First-principles data

compound & symmetry & case & method & remark & density of states within about 0.4 eV of the Fermi level [states/eV per atom] \\
\hline
Nb$_{3}$Mo$_{13}$ & Pm-3m, #221 & neutral Mo vacancy defect (site 4 of 4), 32 atoms/cell & hybrid DFT (HSE06) & doubtful & 0.489 \\